Simulation summary

| Crystal | Symmetry | Case | Theory | Result |
|---|---|---|---|---|
| ScBN2 | No. 187 | - | rev-vdW-DF2 | DOS within ~0.2 eV of EF 0.428 states/eV per atom; Fermi-surface average of vF 1.840 10⁵ m/s |
| HfNbC2 | No. 123 | +4.5% biaxial strain in the (001) plane | LDA | DOS within ~0.2 eV of EF 0.308 states/eV per atom; Fermi-surface average of vF 6.926 10⁵ m/s |
| NbMo5IrPt | No. 25 | - | TPSS | DOS within ~0.2 eV of EF 1.191 states/eV per atom |
| Fe2Co3Pt3 | P-4m2 | +0.8% biaxial strain in the (001) plane | GGA-PBE | DOS within ~0.2 eV of EF 0.794 states/eV per atom; spin polarization near the Fermi level -57.67 %; maximum local spin moment 3.064 Bohr magnetons; energy relative to the unstrained structure 1.032 meV per atom; average of the two in-plane principal stresses (tension taken as positive) 1.985 GPa |